DFT results

Ti in bcc W at the Σ = 3 symmetric tilt boundary, GB plane (111), rotation axis [1-10], areal solute density 1/0.70 nm⁻²
functional: r2SCAN
remark: this method missed its lab check
solute binding energy at the most stable site relative to a substitutional site in bulk W, negative if bound: 0.07 eV